Calculated properties

Ru3PtAl4 in R-3m, (11-20) surface, 4.2 Å film by r2SCAN+SOC => work function 4.79 eV
MgY3Ir2RhZn2 in Amm2 by PBEsol+DMFT => calculated electronic band gap 0.00 eV
Zr6RuSi2 in P-62m by BLYP => average DOS within approximately ±0.4 eV of the Fermi level 1.100 states/eV per atom
rhombohedral Fe3 Hf4 V3 W2 in R-3m by MACE-MPA-0 (machine-learned potential) => bulk elastic modulus 169 GPa